| crystal | symmetry | system | functional | result | experiment |
|---|---|---|---|---|---|
| Lu<sub>2</sub>Sc<sub>3</sub>O<sub>7</sub> | Cm, monoclinic | - | DFT (r2SCAN) | mean atomic volume 12 Å^3/atom | - |
| FePd12Pt3 | Im-3m | interstitial H | DFT (r2SCAN) | E<sub>b</sub> of one added H atom -0.03 eV; change in cell volume induced by one extra hydrogen atom 2.5 Å3; change in total cell magnetisation on addition of one hydrogen atom -0.81 Bohr magnetons; loss of net moment upon insertion of a single hydrogen atom 0.81 Bohr magnetons | - |
| Ba<sub>2</sub>P | P6<sub>3</sub>/mmc, hexagonal | - | r2SCAN+rVV10 | bulk modulus B 15 GPa | - |
| IrInSi<sub>3</sub>P<sub>4</sub> | P1, triclinic | - | DFT (r2SCAN) | electronic contribution to the dielectric constant from r2SCAN 13.74 | - |
| Ac<sub>2</sub>SiCl<sub>2</sub> | P-3m1, trigonal | - | hybrid DFT (HSE06) | calculated direct gap E<sub>g</sub>^dir 1.08 eV; calculated E<sub>g</sub> (with SOC) 0.98 eV | - |
| Sc<sub>2</sub>As | I4/mmm, tetragonal | - | DFT (r2SCAN) | density 4.57 g/cc; cohesive energy E<sub>c</sub> 4.72 eV per atom; N(E<sub>F</sub>) 0.854 per eV per atom | - |
| Cs<sub>3</sub>AsSe<sub>3</sub> | P2<sub>1</sub>3, cubic | - | r2SCAN+rVV10 | net magnetic moment μ 0.0 μB per atom | - |
| ordered SrSn<sub>0.5</sub>Si<sub>0.5</sub>N<sub>2</sub> | P2<sub>1</sub>, monoclinic | - | HSEsol | mean atomic volume 14 Å^3/atom | - |
| Ni3Pt6InSn2Sb6 | P-62m | - | DFT (r2SCAN) | formation enthalpy -0.5 eV per atom | - |
| ScSbSe3 | C2/c | (110) surface, slab: large | the study of adsorption in HSE06+D4 (starting from r2SCAN+rVV10's structures) | CO adsorption energy (HSE06+D4) -0.67 eV | - |
| NiFeHf<sub>3</sub>Mo<sub>17</sub>S<sub>39</sub> | P1, triclinic | - | DFT (r2SCAN) | formation enthalpy -1.0 eV per atom | - |
| MgRu(SO<sub>4</sub>)<sub>2</sub> | C2/m, monoclinic | - | HSEsol | calculated energy band gap 3.5 eV | - |
| B<sub>3</sub>AsO<sub>6</sub> | P2<sub>1</sub>3, cubic | - | r2SCAN+rVV10 | formation enthalpy -2.2 eV per atom | - |
| Co8N | Fm-3m | - | DFT (r2SCAN) | bulk modulus B 221 GPa | - |
| PbO | Aem2, orthorhombic | - | r2SCAN+rVV10 | formation enthalpy -1.3 eV per atom | PbO (litharge, P4/nmm): formation enthalpy = -51.5 kcal/mol (298 K) |
| PbMg<sub>3</sub>Ti<sub>4</sub>O<sub>12</sub> | R-3, rhombohedral | (0001) face | DFT (r2SCAN) | γ<sub>surf</sub> 0.0 J/m² | - |